Simulation summary

BH$_2$N(C(CH$_3$)(NCH(CH$_3$)$_2$))(CH(CH$_3$)$_2$)(ads) on Cu(111); detailed balance with unit sticking on r2SCAN+rVV10//rev-vdW-DF2 (remark: the same calculation in rev-vdW-DF2 missed its lab check on binding energies; a lower, chelated state may have been missed); log10 of the desorption rate constant in s⁻¹ (200 °C) 2.7
Ni (nickel) [No. 225], kink in the {100}-microfaceted close-packed step (A step) on the (111) surface, non-reconstructed (9 7 13) vicinal model, 6.1 Å between kinks, 8.2 Å terraces; r2SCAN+rVV10 on rescaled PBEsol geometries (remark: this method missed its lab check); kink formation energy 174 meV; mean distance between thermal kinks (estimated at 25 °C for independent kinks) 110 nm; mean distance between thermal kinks (estimated at 200 °C for independent kinks) 9.0 nm; mean distance between thermal kinks (estimated at 400 °C for independent kinks) 2.7 nm